Computed values

When a C atom (bonded to 3 H and N; one of 4 alike) of intact adsorbed SiMe2(NMe2)2 on HfO<sub>2</sub>(001) (monoclinic, fluorinated, bridging F: 7.6 nm⁻²) (coverage 0.95 per nm²) is calculated with r2SCAN+rVV10 (remark: one of several forms of this termination; the surface is metastable, as it has a lower form), the minimum C–H bond length is 1.09 Å, the largest bond length d(C–H) is 1.10 Å, the bond length d(C-N) is 1.45 Å and the height h above the top non-H atom of the adsorbate-free slab is 2.7 Å. When a C atom (bonded to 2 H, N and C; one of 6 alike) of intact adsorbed Ta(NtBu)(NEt2)3 on amorphous Al2O3 with 7.2 OH per nm² (coverage 0.45 per nm²) is calculated with r2SCAN+rVV10 (remark: one small patch, and a learned potential made the glass; the surface is metastable, as it has a lower form; at best metastable, as a reacted form is lower), the minimum C–H bond length is 1.09 Å, the largest bond length d(C–H) is 1.10 Å, the bond length d(C-N) is 1.46 Å, the d(C–C) is 1.53 Å and the height h above the top non-H atom of the adsorbate-free slab is 1.5 Å.